| Compound | Space group | Functional | Remark | Energy of mixing from HfZrTiTe6 and HfZrTiSe6 in the Cm structure [meV/atom] |
|---|---|---|---|---|
| monoclinic HfZrTiTe₃Se₃ | Cm, #8 | LDA | doubtful: it includes the strain energy of another functional's geometry | 1.580 |